DFT results

* LiLaO(OH)2 (P21): HSE06 net magnetization 0.00 μ_B/atom
* Pd2CuH3 (R3m): r2SCAN net magnetization 0.00 μ_B/atom
* Ge2ICl7 (Pm): rev-vdW-DF2 net magnetization 0.00 μ_B/atom
* Ta4NiH5 (Imm2): r2SCAN net magnetization 0.00 μ_B/atom
* NH4LiCl2 (Pna2_1): PBEsol net magnetization 0.00 μ_B/atom
* Cs2AlBS4 (P2/c): r2SCAN+rVV10 net magnetization 0.00 μ_B/atom
* Li2PdSe2 (Immm): PBE net magnetization 0.00 μ_B/atom
* Re3B (Cmcm): r2SCAN net magnetization 0.00 μ_B/atom
* Y4CuS3 (I4/mmm): r2SCAN net magnetization 0.00 μ_B/atom
* Zr6CuTe2 (P-62m): r2SCAN net magnetization 0.00 μ_B/atom
* ScAlCO (P3m1): r2SCAN net magnetization 0.00 μ_B/atom
* ScHBrF (Cmc21): HSE06+D3 net magnetization 0.00 μ_B/atom
* RhSeCl (C2/m): r2SCAN+rVV10 net magnetization 0.00 μ_B/atom
* 2H-WSe2: optB86b-vdW net magnetization 0.00 μ_B/atom
* D022 ZrAl3: r2SCAN net magnetization 0.00 μ_B/atom
* Na2TlBiSe4 (R-3m): r2SCAN net magnetization 0.00 μ_B/atom
* KAlTiO4 (Pnn2): r2SCAN net magnetization 0.00 μ_B/atom
* Mg2ScO2N (I4/mmm): r2SCAN net magnetization 0.00 μ_B/atom
* In2TaSe2 (R3m): rev-vdW-DF2 net magnetization 0.00 μ_B/atom
* KPt6B4 (P-3m1): r2SCAN net magnetization 0.00 μ_B/atom
* LaLuSc2O6 (Pmc2_1): r2SCAN net magnetization 0.00 μ_B/atom
* NaIrS2 (P6_3/mmc): r2SCAN net magnetization 0.00 μ_B/atom
* Rb2Nb2OSe5 (P21): r2SCAN+rVV10 net magnetization 0.00 μ_B/atom
* Al2TeS4 (I4/m): r2SCAN+rVV10 net magnetization 0.00 μ_B/atom